- Hf15N15O9Ti [#146]: r2SCAN meta-GGA (remark: the magnetic order is undecided) largest atomic moment 0.70 μB, magnetisation 0.02 T, lead of parallel spins over the best other order 0.0 meV per magnetic atom
- FeMn2Rh4Sn [#59], (100) face: r2SCAN meta-GGA work function 4.56 eV
- Na2P2Pd3Rb [#166]: r2SCAN meta-GGA energy of formation -0.50 eV per atom
- defect chalcopyrite Ga2HgS4, (100) face: r2SCAN meta-GGA surface energy 0.46 J/m²
- BiNaO8V2 [#12]: r2SCAN+U shear modulus 26 GPa, Young's modulus 63 GPa
- GaInLi2Mg12S16 [#123]: HSE06 hybrid DFT theoretical band gap with spin-orbit coupling 2.61 eV
- Ac2O32Sr29 [#12]: HSE06 hybrid DFT theoretical band gap 4.34 eV
- Cu2P4ScYZn2 [#156]: r2SCAN meta-GGA density 5.05 g/cm³, energy above competing phases 4 meV/atom, cohesive energy 4.11 eV/atom
- NaTl5Ag4S10 [I-4], neutral Ag vacancy: r2SCAN+rVV10 change of the net moment by a vacancy 0.00 μB
- Ru2TaO6 [P42/mnm]: r2SCAN meta-GGA largest atomic moment 0.85 μB, magnetisation 0.00 T, size of the spin polarisation at Fermi level 0.00 %, lead of parallel spins over the best other order -61 meV per magnetic atom
- CuHfSi [#62], (013) face: r2SCAN meta-GGA work function 4.21 eV
- O12Sb4Si3 [#220], (211) face: r2SCAN+rVV10 (remark: may be polar) surface energy 1.10 J/m²